formula	symmetry	case	method	remark	result
BaSrCdTeO6	Cm	-	PBEsol	without LO-TO splitting	maximum zone-center phonon frequency (no LO-TO splitting) 688 cm^-1
ordered Ga0.8Al0.2As	I-4	-	PBEsol	-	directional harmonic mean hole mass ⟨1/mh*⟩⁻¹ 0.106 m_0; G_VRH 42.38 GPa; Hill-averaged Young's modulus 105.8 GPa; Poisson's ratio (Voigt–Reuss–Hill average) 0.248; empirically predicted hardness HV 6.399 GPa
Pt2AgCu5	P4/mmm	-	EAM (force field)	-	G_VRH 39.74 GPa; Hill-averaged Young's modulus 108.6 GPa; C11 165.4 GPa; C12 109.9 GPa; C13 127.4 GPa; C33 156.2 GPa
Al6AsN5	P31m	-	PET-OMat-S+D3(BJ) (machine-learned potential)	-	vt (polycrystal) 5.097 km/s; θD^el 739.3 K
GaAl2BN4	I-42m	ε_biax = -3% in the (001) plane	r²SCANh	-	calculated bandgap energy 4.58 eV
Te2As2S	R-3m	-	PET-MAD-S 1.6+D3(BJ) (machine-learned potential)	-	C44 15.09 GPa; Poisson's ratio (Voigt–Reuss–Hill average) 0.244
Be2Zn2TeS3	Pm	-	PBEsol	-	formation enthalpy -0.76 eV atom⁻¹
InB4PSb4	I-4	-	PBEsol	-	average electron effective mass 0.35 m_0
Rb2LiTcO4	I-4	-	MACE-MPA-0 (machine-learned potential)	-	bulk elastic modulus 33 GPa
Ca4YScS6	C2/m	-	MACE-MPA-0 (machine-learned potential)	without LO-TO splitting	maximum zone-center phonon frequency (no LO-TO splitting) 265 cm^-1
FrTl2NbS4	I-42m	uniaxial [110] strain of -1.6%	r²SCAN	-	mean strain normal to the load axis 0.751 %
Pd5GaSe	P4/mmm	-	HSE06	-	DOS within ~0.2 eV of EF 0.345 states/eV per atom
VNbSiGe	Pmm2	-	PBEsol	-	average volume per atom 14.9 A^3/atom
ordered MgS0.2Se0.8	R3m	-	r²SCAN	-	average electron effective mass 0.23 m_0
Ca2Au2PSb	P3m1	under 2 GPa	HSEsol+SOC	-	DOS within ~0.2 eV of EF 0.023 states/eV per atom
LaPtCu2	R3m	constrained to the LaNiCu2 lattice	PBEsol	-	DOS within ~0.2 eV of EF 0.435 states/eV per atom; average Fermi velocity 4.507 10⁵ m/s
Ni2CuSn	I4/mmm	ε_biax = -1% in the (001) plane	PET-MAD-S 1.6 (machine-learned potential)	-	E_strained − E_unstrained 0.972 meV per atom; mean in-plane stress (negative in compression) -1.311 GPa
TaV2Si6	C222	-	optB88-vdW	-	DOS within ~0.2 eV of EF 0.494 states/eV per atom
HfNbC	Pmn21	-	PET-OMat-S (machine-learned potential)	-	lowest zone-center optical phonon frequency (negative if imaginary) 75.59 cm^-1
ordered Sn0.25Si0.75	Pmmn	-	GFN1-xTB (tight binding)	-	lowest zone-center optical phonon frequency (negative if imaginary) 57.24 cm^-1
GaAl3AsSb3	P3m1	-	HISS+SOC	-	calculated bandgap energy 0.26 eV
HfTeH2	I4mm	-	PBEsol	without LO-TO splitting	maximum zone-center phonon frequency (no LO-TO splitting) 1560 cm^-1
Ti6Mn4CoPd	I4/mmm	-	PET-OMat-S (machine-learned potential)	-	formation enthalpy -0.39 eV atom⁻¹
LuPd	Cmcm	on the lattice of YPd	HSE06	without LO-TO splitting	maximum zone-center phonon frequency (no LO-TO splitting) 128 cm^-1
MnPtH6	R-3	-	TASK	-	largest atomic spin magnetic moment 4.473 Bohr magnetons
Ca2NiPtGa	Imm2	under 6 GPa	r²SCAN	-	longest Ca–X distance (X = first-shell neighbor) 3.478 Å; ΔV/V0 -6.653 %
Nb3Mo	C2/m	-	PET-OMAD-S (machine-learned potential)	-	average volume per atom 16.9 A^3/atom
GaAl2B2N5	Imm2	-	PBEsol	-	lowest zone-center optical phonon frequency (negative if imaginary) 180.2 cm^-1; mean high-frequency relative permittivity 5.154; mean long-wavelength refractive index 2.270
MgScPt	Cmcm	ε_biax = -4.5% in the (001) plane	r²SCAN	-	lowest zone-center optical phonon frequency (negative if imaginary) 54.54 cm^-1
Y4Hf3ZrSb4	C2/m	-	PBEsol	-	average volume per atom 24.2 A^3/atom
thallium antimony telluride	R3m	-	BLYP	-	formation enthalpy -0.23 eV atom⁻¹
ZrNb3C3	R3m	at 1.5 GPa	PET-OMat-S (machine-learned potential)	without LO-TO splitting	maximum zone-center phonon frequency (no LO-TO splitting) 639 cm^-1